1. LaY5N6 (C2/m): DFT (r2SCAN) conduction-band effective mass 0.24 mₑ
2. orthorhombic Sr3BaSi2 (Pmc2_1): DFT (r2SCAN) conduction-band effective mass 0.23 mₑ
3. triclinic C12H15N5O3 (P-1): r2SCAN+rVV10 conduction-band effective mass 6.10 mₑ
4. hexagonal FeBa3N3 (P6_3/m): DFT (r2SCAN) conduction-band effective mass 2.10 mₑ
5. NiPdO3 (C2/c): r2SCAN+U conduction-band effective mass 1.90 mₑ
6. arsenopyrite-type RuSbTe: DFT (r2SCAN) conduction-band effective mass 2.20 mₑ
7. LuWO4 (I41/a): r2SCAN+U conduction-band effective mass 6.20 mₑ
8. monoclinic VOF3 (P2_1/c): r2SCAN+rVV10 conduction-band effective mass 36.00 mₑ
9. monoclinic ScMnCl5 (C2/c): r2SCAN+U+rVV10 conduction-band effective mass 3.20 mₑ
10. hexagonal CdK6O4 (P6_3mc): DFT (r2SCAN) conduction-band effective mass 0.45 mₑ
11. Rb2TlGaBr4 (P2/m): r2SCAN+rVV10 conduction-band effective mass 0.49 mₑ
12. tetragonal In2BaTe4 (P4/nbm): r2SCAN+rVV10 conduction-band effective mass 0.27 mₑ
13. orthorhombic Zn2La2O5 (Pnma): DFT (r2SCAN) conduction-band effective mass 0.47 mₑ
14. monoclinic VUCl6 (C2/m): r2SCAN+U+rVV10 conduction-band effective mass 47.00 mₑ
15. monoclinic C8H5NiS3Se2 (P2_1): r2SCAN+rVV10 conduction-band effective mass 13.00 mₑ
16. trigonal InNaSiF6 (P312): DFT (r2SCAN) conduction-band effective mass 0.98 mₑ
17. CsTbSe4 (P4/nbm): r2SCAN+rVV10 conduction-band effective mass 0.49 mₑ
18. Ba8Bi4Zr3O24 (I4/mmm): DFT (r2SCAN) conduction-band effective mass 0.56 mₑ
19. monoclinic Mn2O5P (C2/c): r2SCAN+U conduction-band effective mass 4.10 mₑ
20. LiSr2US5 (Cmc21): DFT (r2SCAN) conduction-band effective mass 14.00 mₑ
21. α-VO5S: r2SCAN+U+rVV10 conduction-band effective mass 2.00 mₑ
22. monoclinic In2K2Rb4O5 (C2/m): DFT (r2SCAN) conduction-band effective mass 0.56 mₑ
23. K2MoCl2F4 (C2/m): r2SCAN+U conduction-band effective mass 19.00 mₑ
24. orthorhombic PdRb2Cl3F (Amm2): r2SCAN+rVV10 conduction-band effective mass 1.30 mₑ
25. triclinic C13H15N2O5PS (P-1): r2SCAN+rVV10 conduction-band effective mass 15.00 mₑ
26. NbMo2O6 (P42nm): r2SCAN+U conduction-band effective mass 3.00 mₑ
27. trigonal Pu2LiK3O9 (P-3m1): DFT (r2SCAN) conduction-band effective mass 4.00 mₑ
28. K2PaU2Se6 (C2/m): r2SCAN+rVV10 conduction-band effective mass 0.75 mₑ
29. trigonal PuMgBiO6 (P-31c): DFT (r2SCAN) conduction-band effective mass 2.20 mₑ
30. orthorhombic CrNH3F3 (Aem2): r2SCAN+U+rVV10 conduction-band effective mass 1.30 mₑ
31. rhombohedral CdLi3Na3Cl8 (R-3m): DFT (r2SCAN) conduction-band effective mass 0.53 mₑ
32. tetragonal EuSrF4 (P4/mmm): DFT (r2SCAN) conduction-band effective mass 0.52 mₑ